First-principles data

mBEEF run on niobium selenide NbSe4 (space group #124), (100) surface, 17.6 Å film (remark: doubtful: it includes the strain energy of another functional's geometry) finished: surface formation energy = 0.08 J/m2